Relaxed structures from a DFT study of these cases:
- a Ga dangling bond (backed by three N) with added NH2 near the interface of SiO2 on the polar faces of Al0.25Ga0.75N
- a Ga dangling bond (backed by three N) near the interface of SiO2 on the polar faces of Al0.25Ga0.75N

They can include metastable forms and reference structures, such as a clean host or a free molecule. Learned potentials proposed many of the starting structures, and made any amorphous part.

A periodic cell (Al20Ga59H7N76O73Si33), relaxed in r2SCAN:
268
Lattice="11.4786 0 0 -0.4415 11.4701 0 0.8757 -0.6175 24.9292" pbc="T T T"
N 2.295 8.836 0.445
N 8.488 7.178 0.488
N 4.624 11.057 0.574
N 9.399 4.154 0.673
N 6.239 4.892 0.739
N 3.297 5.714 0.709
N 0.157 6.442 0.696
N 5.419 7.933 0.676
N 1.033 3.39 0.841
N 10.748 9.558 0.839
N 7.78 10.326 0.832
N 1.872 0.407 0.873
N 10.371 1.129 0.921
N 7.22 1.9 0.859
N 4.133 2.693 0.948
Ga 8.027 5.405 1.248
Ga 10.288 7.707 1.228
Ga 4.093 9.298 1.213
Ga 6.788 0.081 1.346
Ga 3.745 0.842 1.297
Ga 11.151 4.694 1.329
Ga 1.92 7.026 1.26
Ga 7.215 8.517 1.304
Al 1.045 10.057 1.281
Ga 9.008 2.388 1.395
Ga 2.787 3.971 1.418
Al 5.02 6.174 1.37
Al 9.481 10.851 1.429
Al 0.59 1.653 1.455
Ga 5.909 3.168 1.497
N 8.031 5.446 3.235
N 1.977 7.004 3.244
N 10.273 7.716 3.206
N 4.112 9.219 3.218
N 1.104 9.971 3.194
N 6.777 0.081 3.296
N 3.735 0.846 3.272
N 0.629 1.639 3.316
N 8.971 2.399 3.337
N 11.169 4.685 3.273
N 5.011 6.214 3.272
N 7.16 8.482 3.252
N 9.445 10.788 3.299
N 5.913 3.201 3.409
N 2.814 3.991 3.351
Ga 1.959 0.318 3.858
Ga 10.322 1.117 3.916
Ga 4.127 2.643 3.94
Ga 1.035 3.433 3.932
Ga 9.387 4.205 3.909
Al 6.32 4.97 3.923
Al 3.268 5.741 3.9
Ga 0.167 6.478 3.86
Ga 8.513 7.218 3.889
Al 5.43 7.981 3.868
Al 2.388 8.749 3.876
Ga 10.782 9.497 3.857
Ga 7.664 10.268 3.916
Ga 4.579 11.013 3.917
Ga 7.21 1.865 3.965
N 1.957 0.322 5.798
N 10.319 1.105 5.845
N 6.325 4.962 5.822
N 3.244 5.744 5.803
N 0.194 6.448 5.83
N 8.521 7.239 5.843
N 5.428 8.011 5.785
N 2.418 8.718 5.803
N 10.779 9.506 5.803
N 7.193 1.824 5.9
N 4.124 2.631 5.882
N 1.002 3.443 5.861
N 9.434 4.209 5.85
N 7.632 10.3 5.872
N 4.612 10.993 5.888
Ga 0.629 1.605 6.423
Ga 8.982 2.392 6.443
Ga 2.795 3.946 6.441
Al 11.174 4.695 6.418
Al 1.936 6.962 6.414
Ga 10.305 7.732 6.441
Ga 1.069 10.016 6.433
Al 6.78 0.073 6.494
Ga 3.709 0.822 6.479
Ga 5.906 3.172 6.496
Ga 8.081 5.457 6.518
Ga 5.014 6.235 6.514
Ga 7.186 8.505 6.513
Al 4.154 9.239 6.451
Ga 9.438 10.778 6.45
N 0.68 1.555 8.344
N 11.155 4.672 8.289
N 1.944 6.919 8.322
N 6.789 0.083 8.397
N 3.689 0.853 8.445
N 8.978 2.379 8.357
N 2.83 3.892 8.379
N 10.276 7.752 8.383
N 4.2 9.204 8.364
N 1.092 10.065 8.389
N 9.463 10.773 8.387
N 5.877 3.204 8.457
N 8.031 5.439 8.475
N 5.059 6.225 8.525
N 7.151 8.486 8.487
Ga 10.353 1.132 8.946
Al 4.131 2.646 8.938
Ga 1.006 3.38 8.932
Ga 0.117 6.448 8.918
Ga 2.397 8.726 8.898
Al 1.949 0.343 9.028
Ga 7.229 1.884 9.044
Ga 9.408 4.151 9.014
Ga 10.801 9.512 9.029
Ga 4.594 11.007 9.028
Al 6.327 4.93 9.15
Ga 3.278 5.639 9.056
Ga 8.521 7.233 9.116
Ga 7.703 10.282 9.06
Al 5.443 7.989 9.17
N 10.392 1.208 10.822
N 4.099 2.667 10.795
N 0.918 3.331 10.812
N 0.146 6.479 10.843
N 2.395 8.614 10.82
N 9.406 4.088 10.935
N 1.987 0.327 10.977
N 7.279 1.883 10.997
N 10.874 9.524 10.995
N 7.807 10.313 11.001
N 4.577 10.966 11.034
N 6.32 4.906 11.115
N 3.185 5.609 11.126
N 8.539 7.237 11.063
Al 1.876 6.894 11.186
N 5.372 8.045 11.162
Ga 3.79 0.904 11.403
Ga 11.18 4.668 11.443
Ga 9.644 10.915 11.473
Ga 6.853 0.087 11.603
Al 9.062 2.329 11.571
Ga 5.847 3.054 11.605
Ga 2.646 3.713 11.551
Al 3.957 9.271 11.642
Ga 1.193 9.98 11.554
Al 0.645 1.548 11.718
Ga 8.166 5.399 11.673
Ga 10.341 7.743 11.713
Ga 4.993 6.183 11.832
Ga 7.263 8.559 11.752
O 11.318 0.275 12.989
N 1.854 2.554 12.999
O 5.152 2.066 13.088
O 2.585 9.625 13.069
O 11.453 5.037 13.22
H 10.571 7.85 13.228
O 9.321 1.942 13.258
O 6.893 -0.114 13.376
O 8.762 5.254 13.376
H 1.263 3.21 13.517
O 7.438 8.88 13.545
H 2.423 2.122 13.722
O 5.017 6.042 13.666
Si 10.178 0.833 14.066
Si 10.156 5.206 14.169
Si 7.342 10.335 14.242
O 8.844 10.991 14.447
Si 5.29 2.392 14.675
O 3.576 7.901 14.744
Si 2.939 9.372 14.68
O 6.464 3.523 14.779
O 4.027 10.527 14.868
Si 4.25 6.451 15.022
O 3.803 2.905 15.116
O 10.213 3.956 15.192
O 10.205 6.513 15.167
O 3.011 5.397 15.277
O 10.942 1.462 15.352
O 5.681 1.187 15.677
O 1.247 3.383 15.742
O 6.548 10.298 15.67
O 1.785 9.475 15.797
Si 2.779 3.905 15.873
O 7.851 5.596 15.914
Si 5.142 11.059 15.909
Si 11.172 2.949 15.976
Si 7.212 4.097 16.097
Si 9.046 6.671 16.274
O 5.143 6.563 16.403
O 8.673 8.257 16.453
O 8.218 2.988 16.707
O 10.899 9.708 16.665
O 6.04 4.264 17.213
Si 0.933 9.416 17.181
Si 9.441 9.409 17.311
O 3.129 3.867 17.421
O 4.572 10.686 17.368
O 10.695 2.973 17.536
O 8.557 10.748 17.561
Si 5.679 5.754 17.735
O 9.567 6.218 17.744
Si 9.139 2.933 18.048
O 1.041 7.973 17.952
O 1.426 10.573 18.233
O 7.017 6.285 18.524
Si 3.19 4.666 18.806
O 4.49 5.64 18.822
O 9.805 8.907 18.817
Si 5.279 -0.379 18.91
Si 8.422 0.032 18.897
O 8.893 1.57 18.857
O 1.877 5.597 18.948
Si 8.533 5.778 18.916
O 6.839 -0.044 19.02
O 8.693 4.161 19.02
O 4.468 0.996 19.194
Si 1.404 7.104 19.293
Si 1.632 -0.354 19.762
O 4.413 9.814 19.828
O 3.318 3.48 19.88
O 2.05 1.193 20
O 2.645 7.84 20.015
Si 9.891 9.84 20.148
O 11.119 10.888 20.127
Si 3.517 1.903 20.152
O 8.57 10.755 20.215
O 8.981 6.457 20.303
O 11.627 6.91 20.316
Si 3.245 9.153 20.737
O 2.066 10.262 20.821
Si 10.225 7.138 21.08
O 10.031 8.733 21.299
O 4.255 1.923 21.586
O 5.799 -0.22 22.06
O 3.638 8.711 22.257
Si 5.228 1.169 22.61
O 10.136 6.485 22.592
O 6.152 8.643 23.14
O 5.363 4.21 23.208
O 1.568 7.305 23.225
O 11.485 4.271 23.27
O 2.759 4.702 23.332
O 6.424 1.948 23.386
O 10.204 1.913 23.369
O 8.782 4.101 23.364
O 7.406 6.262 23.388
O 1.56 0.88 23.493
O 4.676 6.622 23.529
Ga 6.017 10.383 23.501
O 8.204 -0.555 23.55
O 8.732 8.338 23.559
Si 2.695 8.383 23.557
O 10.339 10.352 23.605
Ga 7.021 3.727 23.723
Ga 1.193 5.569 23.671
Si 8.961 6.755 23.681
O 1.969 9.852 23.688
O 4.144 0.601 23.756
Si 10.21 3.458 23.784
Si 4.209 5.082 23.834
Si 6.152 7.244 23.826
Ga 11.289 0.593 23.872
Si 2.71 -0.069 24.044
Si 8.865 9.865 23.99
H 1.939 2.757 24.744
H 11.573 9.034 24.747
H 8.055 1.254 24.763
H 5.116 2.123 24.865

A periodic cell (Al20Ga59H7N76O73Si33), relaxed in r2SCAN:
268
Lattice="11.4786 0 0 -0.4415 11.4701 0 0.8757 -0.6175 24.9292" pbc="T T T"
N 2.298 8.835 0.444
N 8.492 7.177 0.488
N 4.627 11.056 0.574
N 9.402 4.153 0.673
N 6.242 4.891 0.739
N 3.3 5.713 0.709
N 0.161 6.441 0.696
N 5.423 7.931 0.675
N 1.036 3.388 0.841
N 10.751 9.556 0.839
N 7.784 10.325 0.832
N 1.875 0.406 0.873
N 10.375 1.128 0.921
N 7.223 1.899 0.859
N 4.136 2.692 0.948
Ga 8.031 5.404 1.248
Ga 10.292 7.706 1.228
Ga 4.097 9.296 1.213
Ga 6.791 0.08 1.345
Ga 3.749 0.841 1.297
Ga 11.155 4.693 1.329
Ga 1.923 7.025 1.26
Ga 7.218 8.516 1.304
Al 1.049 10.056 1.28
Ga 9.011 2.387 1.395
Ga 2.79 3.97 1.418
Al 5.023 6.173 1.37
Al 9.485 10.85 1.428
Al 0.593 1.652 1.455
Ga 5.913 3.167 1.497
N 8.034 5.445 3.234
N 1.981 7.003 3.244
N 10.276 7.714 3.205
N 4.115 9.218 3.218
N 1.107 9.97 3.194
N 6.781 0.08 3.296
N 3.739 0.845 3.272
N 0.632 1.638 3.316
N 8.975 2.398 3.336
N 11.172 4.684 3.272
N 5.014 6.213 3.272
N 7.164 8.481 3.252
N 9.448 10.787 3.299
N 5.916 3.2 3.409
N 2.817 3.99 3.351
Ga 1.962 0.317 3.858
Ga 10.325 1.116 3.916
Ga 4.13 2.641 3.94
Ga 1.038 3.432 3.932
Ga 9.391 4.203 3.909
Al 6.323 4.969 3.923
Al 3.272 5.74 3.9
Ga 0.171 6.477 3.86
Ga 8.516 7.217 3.889
Al 5.433 7.98 3.868
Al 2.391 8.748 3.876
Ga 10.785 9.495 3.856
Ga 7.668 10.267 3.915
Ga 4.582 11.012 3.917
Ga 7.213 1.864 3.964
N 1.96 0.321 5.798
N 10.322 1.104 5.845
N 9.437 4.208 5.85
N 6.329 4.96 5.822
N 3.248 5.743 5.802
N 0.197 6.446 5.83
N 8.525 7.237 5.843
N 5.432 8.01 5.784
N 2.421 8.717 5.803
N 10.782 9.505 5.803
N 7.196 1.823 5.9
N 4.127 2.63 5.882
N 1.005 3.442 5.861
N 7.636 10.299 5.872
N 4.615 10.992 5.887
Ga 0.632 1.604 6.422
Ga 8.986 2.391 6.443
Ga 2.798 3.945 6.441
Al 11.178 4.694 6.418
Al 1.94 6.961 6.414
Ga 10.308 7.731 6.441
Ga 1.073 10.015 6.432
Ga 9.441 10.777 6.45
Al 6.784 0.071 6.494
Ga 3.712 0.82 6.478
Ga 5.91 3.17 6.496
Ga 8.085 5.456 6.518
Ga 5.017 6.233 6.514
Ga 7.19 8.504 6.512
Al 4.158 9.237 6.45
N 0.683 1.554 8.343
N 11.159 4.671 8.289
N 1.948 6.918 8.322
N 6.793 0.082 8.396
N 3.693 0.852 8.444
N 8.982 2.378 8.356
N 2.834 3.891 8.378
N 10.28 7.751 8.383
N 4.203 9.203 8.364
N 1.095 10.064 8.389
N 9.466 10.772 8.387
N 5.881 3.203 8.457
N 8.035 5.438 8.474
N 5.062 6.224 8.525
N 7.154 8.485 8.486
Ga 10.356 1.131 8.945
Al 4.134 2.645 8.938
Ga 1.009 3.379 8.932
Ga 0.121 6.447 8.917
Ga 2.401 8.726 8.898
Al 1.952 0.342 9.028
Ga 7.232 1.883 9.044
Ga 9.412 4.149 9.014
Ga 10.804 9.511 9.029
Ga 4.597 11.006 9.027
Al 6.331 4.929 9.15
Ga 3.282 5.638 9.056
Ga 8.525 7.232 9.116
Ga 7.707 10.281 9.06
Al 5.446 7.988 9.17
N 10.396 1.207 10.821
N 4.103 2.666 10.795
N 0.921 3.33 10.812
N 0.15 6.478 10.843
N 2.399 8.614 10.82
N 9.41 4.087 10.934
N 1.99 0.326 10.977
N 7.283 1.882 10.997
N 10.878 9.523 10.995
N 7.811 10.312 11.001
N 4.581 10.966 11.033
N 6.324 4.905 11.114
N 3.189 5.608 11.125
N 8.543 7.236 11.063
Al 1.88 6.893 11.185
N 5.375 8.044 11.161
Ga 3.794 0.903 11.401
Ga 11.184 4.667 11.442
Ga 9.648 10.914 11.473
Ga 6.856 0.087 11.602
Al 9.066 2.328 11.57
Ga 5.851 3.052 11.605
Ga 2.65 3.712 11.55
Al 3.961 9.271 11.642
Ga 1.197 9.979 11.554
Al 0.649 1.547 11.718
Ga 8.17 5.398 11.673
Ga 10.345 7.742 11.713
Ga 4.996 6.181 11.832
Ga 7.267 8.558 11.751
O 11.322 0.275 12.988
N 1.858 2.554 12.998
O 5.157 2.065 13.088
O 2.589 9.625 13.069
O 11.457 5.036 13.22
H 10.577 7.847 13.227
O 9.325 1.941 13.258
O 6.896 -0.116 13.376
O 8.766 5.254 13.376
H 1.268 3.21 13.517
O 7.442 8.878 13.544
H 2.428 2.122 13.72
O 5.021 6.042 13.665
Si 10.182 0.832 14.065
Si 10.161 5.205 14.169
Si 7.347 10.334 14.241
O 8.848 10.989 14.445
Si 5.295 2.391 14.675
O 3.578 7.899 14.743
Si 2.943 9.371 14.68
O 6.469 3.523 14.78
O 4.031 10.526 14.87
Si 4.253 6.449 15.021
O 3.808 2.903 15.117
O 10.217 3.955 15.191
O 10.21 6.512 15.167
O 3.015 5.395 15.276
O 10.945 1.46 15.353
O 5.687 1.186 15.676
O 1.251 3.381 15.74
O 6.553 10.296 15.669
O 1.789 9.475 15.797
Si 2.783 3.903 15.872
O 7.855 5.595 15.914
Si 5.147 11.057 15.909
Si 11.176 2.948 15.976
Si 7.217 4.096 16.097
Si 9.051 6.67 16.274
O 5.147 6.561 16.402
O 8.678 8.256 16.453
O 8.223 2.988 16.707
O 10.903 9.709 16.666
O 6.044 4.264 17.213
Si 0.937 9.416 17.181
Si 9.445 9.409 17.311
O 3.13 3.867 17.421
O 4.579 10.685 17.369
O 10.7 2.973 17.535
O 8.56 10.747 17.561
Si 5.683 5.754 17.735
O 9.571 6.217 17.744
Si 9.144 2.933 18.048
O 1.045 7.972 17.951
O 1.431 10.572 18.234
O 7.021 6.285 18.524
Si 3.193 4.666 18.806
O 4.494 5.64 18.821
O 9.809 8.907 18.817
Si 5.284 -0.38 18.91
Si 8.426 0.032 18.898
O 8.898 1.569 18.857
O 1.881 5.598 18.95
Si 8.537 5.777 18.916
O 6.843 -0.043 19.023
O 8.698 4.161 19.02
O 4.471 0.995 19.194
Si 1.407 7.104 19.294
Si 1.637 -0.354 19.763
O 4.419 9.813 19.828
O 3.323 3.48 19.88
O 2.053 1.194 19.999
O 2.647 7.841 20.015
Si 9.896 9.84 20.149
O 11.124 10.887 20.128
Si 3.521 1.903 20.151
O 8.575 10.755 20.215
O 8.983 6.457 20.303
O 11.63 6.91 20.315
Si 3.25 9.154 20.738
O 2.073 10.265 20.822
Si 10.228 7.138 21.08
O 10.034 8.732 21.299
O 4.258 1.923 21.585
O 5.802 -0.221 22.06
O 3.641 8.711 22.257
Si 5.232 1.167 22.609
O 10.14 6.484 22.592
O 6.156 8.642 23.14
O 5.367 4.209 23.208
O 1.572 7.304 23.225
O 11.488 4.27 23.27
O 2.763 4.7 23.332
O 6.428 1.947 23.385
O 10.207 1.911 23.368
O 8.786 4.1 23.364
O 7.409 6.26 23.388
O 8.207 -0.557 23.55
O 1.563 0.879 23.492
O 4.68 6.62 23.529
Ga 6.02 10.382 23.501
O 8.735 8.337 23.558
Si 2.699 8.382 23.557
O 10.343 10.351 23.605
Ga 7.024 3.726 23.723
Ga 1.196 5.567 23.671
Si 8.964 6.753 23.681
O 1.972 9.851 23.688
O 4.148 0.6 23.756
Si 10.214 3.457 23.784
Si 4.213 5.081 23.834
Si 6.155 7.243 23.825
Ga 11.293 0.592 23.871
Si 2.714 -0.071 24.044
Si 8.868 9.864 23.989
H 1.942 2.757 24.744
H 11.576 9.032 24.747
H 8.057 1.253 24.763
H 5.119 2.122 24.865

A periodic cell (Al20Ga59H7N76O73Si33, charge +2), relaxed in HSE06:
268
Lattice="11.4786 0 0 -0.4415 11.4701 0 0.8757 -0.6175 24.9292" pbc="T T T"
N 8.514 7.173 0.498
N 2.324 8.831 0.467
N 4.647 11.06 0.603
N 9.429 4.155 0.712
N 3.316 5.711 0.747
N 0.183 6.438 0.736
N 5.442 7.931 0.703
N 6.26 4.89 0.765
N 1.905 0.412 0.898
N 7.247 1.901 0.886
N 1.059 3.391 0.886
N 10.779 9.557 0.862
N 7.806 10.318 0.868
N 10.399 1.131 0.958
N 4.156 2.694 0.98
Ga 8.05 5.406 1.249
Ga 10.313 7.709 1.233
Ga 4.116 9.298 1.217
Ga 3.773 0.843 1.312
Ga 1.945 7.032 1.272
Ga 7.241 8.508 1.306
Al 1.077 10.06 1.281
Ga 6.815 0.08 1.351
Ga 9.036 2.388 1.411
Ga 2.811 3.972 1.446
Ga 11.178 4.694 1.358
Al 5.044 6.173 1.381
Al 9.511 10.85 1.44
Al 0.617 1.652 1.477
Ga 5.935 3.168 1.508
N 10.298 7.722 3.223
N 4.133 9.228 3.232
N 1.128 9.982 3.212
N 6.802 0.087 3.313
N 3.757 0.852 3.3
N 11.198 4.689 3.322
N 8.062 5.452 3.251
N 5.034 6.221 3.29
N 1.998 7.017 3.271
N 7.187 8.483 3.264
N 9.472 10.792 3.322
N 0.655 1.648 3.354
N 9 2.405 3.364
N 5.94 3.205 3.428
N 2.834 3.997 3.399
Ga 1.983 0.32 3.863
Ga 10.344 1.119 3.917
Ga 4.159 2.646 3.936
Ga 9.407 4.21 3.916
Al 6.348 4.978 3.912
Al 3.292 5.762 3.9
Ga 0.191 6.494 3.862
Ga 8.539 7.224 3.889
Al 5.453 7.993 3.857
Al 2.413 8.763 3.879
Ga 10.809 9.5 3.856
Ga 7.687 10.271 3.906
Ga 4.605 11.017 3.911
Ga 7.238 1.868 3.963
Ga 1.057 3.438 3.958
N 1.974 0.333 5.827
N 6.356 4.977 5.819
N 3.268 5.774 5.819
N 5.449 8.034 5.779
N 2.434 8.745 5.82
N 10.805 9.517 5.817
N 10.344 1.109 5.87
N 7.227 1.837 5.909
N 4.158 2.643 5.896
N 1.03 3.447 5.948
N 9.459 4.216 5.877
N 0.212 6.467 5.854
N 8.553 7.25 5.855
N 7.654 10.31 5.878
N 4.631 11.009 5.891
Ga 0.639 1.578 6.423
Ga 9.011 2.396 6.445
Ga 2.863 3.975 6.386
Al 11.183 4.732 6.401
Al 1.952 6.997 6.405
Al 4.175 9.257 6.44
Ga 1.084 10.028 6.448
Ga 9.456 10.774 6.439
Al 6.798 0.085 6.475
Ga 3.734 0.83 6.465
Ga 5.947 3.188 6.468
Ga 8.105 5.473 6.506
Ga 5.057 6.262 6.476
Ga 10.327 7.756 6.452
Ga 7.206 8.513 6.485
N 11.193 4.693 8.327
N 1.952 6.972 8.326
N 6.795 0.107 8.383
N 3.704 0.88 8.434
N 0.683 1.583 8.44
N 9.015 2.383 8.377
N 5.911 3.228 8.436
N 2.877 3.936 8.39
N 10.307 7.778 8.413
N 4.211 9.23 8.364
N 1.095 10.106 8.426
N 9.474 10.769 8.387
N 8.068 5.447 8.472
N 5.103 6.254 8.487
N 7.168 8.484 8.462
Ga 1.073 3.416 8.583
Al 4.181 2.651 8.889
Ga 0.143 6.486 8.933
Ga 2.414 8.781 8.905
Ga 10.325 1.094 8.971
Ga 7.245 1.903 9.012
Ga 9.425 4.159 9.006
Ga 3.321 5.738 8.967
Ga 7.693 10.28 8.992
Ga 4.599 11.034 9.012
Al 2 0.364 9.062
Al 6.353 4.953 9.12
Ga 8.542 7.247 9.099
Al 5.461 8.015 9.138
Ga 10.811 9.544 9.079
N 4.147 2.692 10.745
N 2.393 8.68 10.843
N 10.326 1.093 10.876
N 9.459 4.09 10.92
N 0.182 6.465 10.864
N 7.722 10.28 10.917
N 2.026 0.377 11.019
N 7.294 1.904 10.973
N 3.24 5.74 10.991
N 8.559 7.24 11.048
N 4.563 11.011 11.009
N 6.333 4.924 11.095
N 5.369 8.072 11.143
N 10.864 9.576 11.087
Al 1.894 6.963 11.153
Ga 2.919 3.935 11.371
Ga 6.828 0.096 11.512
Ga 3.843 0.969 11.515
Al 0.532 1.395 11.617
Al 9.06 2.35 11.56
Ga 5.89 3.07 11.585
N 1.009 3.257 11.571
Ga 11.133 4.723 11.569
Ga 1.216 10.025 11.619
Ga 9.447 10.803 11.555
Ga 8.174 5.411 11.651
Ga 10.348 7.751 11.747
Ga 7.241 8.542 11.688
Al 3.969 9.327 11.65
Ga 5.034 6.238 11.81
N 1.787 3.486 12.852
O 5.022 2.013 13.013
O 2.646 9.744 13.095
O 11.722 0.808 13.228
O 9.389 2.113 13.239
O 6.933 -0.041 13.284
O 11.366 5.23 13.302
H 10.558 7.842 13.266
H 1.855 2.644 13.42
H 1.268 4.203 13.397
O 8.699 5.219 13.36
O 7.476 8.926 13.459
O 4.911 5.967 13.612
O 9.051 11.019 13.761
Si 10.297 1.026 13.995
Si 7.455 10.414 14.057
Si 10.044 5.257 14.234
Si 5.158 2.279 14.64
O 3.254 7.684 14.568
Si 2.966 9.263 14.681
O 6.339 3.404 14.777
O 4.349 10.037 14.899
Si 4.085 6.338 14.955
O 3.657 2.744 15.068
O 10.171 3.995 15.215
O 2.917 5.216 15.202
O 10.031 6.568 15.192
O 5.518 1.01 15.541
O 10.632 1.45 15.51
O 6.857 10.492 15.564
O 1.135 3.228 15.711
O 1.851 9.511 15.812
Si 2.667 3.755 15.864
O 7.707 5.588 15.869
Si 5.308 10.915 15.864
Si 11.039 2.944 16.048
Si 7.083 4.075 16.073
O 4.972 6.547 16.325
Si 8.881 6.676 16.31
O 8.585 8.27 16.536
O 10.893 9.625 16.639
O 8.115 3.024 16.729
O 5.886 4.267 17.144
Si 0.936 9.371 17.171
O 4.814 10.574 17.347
O 2.999 3.789 17.404
Si 9.447 9.388 17.358
O 10.58 3.062 17.596
O 8.603 10.748 17.618
Si 5.543 5.759 17.672
O 9.41 6.16 17.744
O 1.057 7.914 17.911
Si 9.018 2.967 18.091
O 1.4 10.521 18.231
O 6.878 6.282 18.474
O 4.36 5.632 18.748
Si 3.109 4.601 18.786
O 8.825 1.584 18.866
Si 8.38 5.776 18.936
O 9.852 8.908 18.85
Si 4.898 10.999 18.91
Si 8.446 0.026 18.951
O 1.794 5.519 18.972
O 6.875 -0.11 19.135
O 4.479 0.888 19.134
O 8.519 4.162 19.073
Si 1.354 7.048 19.279
Si 1.661 -0.394 19.763
O 3.363 3.413 19.828
O 4.419 9.714 19.789
O 2.092 1.149 19.977
O 2.586 7.78 20.017
Si 3.569 1.835 20.102
Si 9.928 9.838 20.186
O 11.165 10.863 20.181
O 8.868 6.496 20.286
O 11.542 6.882 20.26
O 8.634 10.784 20.26
Si 3.245 9.08 20.715
O 2.11 10.226 20.804
Si 10.156 7.122 21.05
O 10.012 8.713 21.321
O 4.326 1.882 21.524
O 5.81 -0.241 22.099
O 3.635 8.646 22.236
Si 5.256 1.164 22.609
O 10.088 6.455 22.555
O 5.379 4.21 23.243
O 6.151 8.636 23.181
O 11.495 4.287 23.31
O 1.571 7.309 23.284
O 6.443 1.949 23.391
O 10.227 1.916 23.418
O 8.804 4.106 23.422
O 2.779 4.693 23.378
O 7.408 6.252 23.415
O 1.577 0.875 23.543
Ga 6.047 10.377 23.523
O 8.231 -0.566 23.602
O 4.685 6.617 23.575
O 8.741 8.325 23.598
Si 2.723 8.37 23.565
Ga 7.039 3.719 23.731
Ga 1.219 5.566 23.699
Si 8.965 6.737 23.684
O 2.042 9.858 23.714
O 10.364 10.34 23.665
O 4.158 0.647 23.766
Si 10.234 3.462 23.819
Ga 11.308 0.587 23.895
Si 4.228 5.077 23.867
Si 6.164 7.236 23.853
Si 8.889 9.849 24.025
Si 2.747 -0.059 24.065
H 8.087 1.255 24.791
H 1.963 2.754 24.791
H 11.599 9.041 24.772
H 5.126 2.119 24.895
